Computed values

r2SCAN meta-GGA predicts that NiInNbSe₃ (space group P2₁/m, no. 11) has a formation enthalpy of -0.7 eV/atom.
r2SCAN meta-GGA gives tin-119 Mössbauer spectra of InGa₃Sn (space group P1̄, no. 2) an isomer shift at Sn nuclei (CaSnO₃ or SnO₂ standard) of 2.55 mm/s, a quadrupolar splitting for Sn of 0.70 mm/s, a tin electric field gradient (V_zz) of -8.24 ×10²¹ V/m² and a η of the EFG at Sn of 0.33.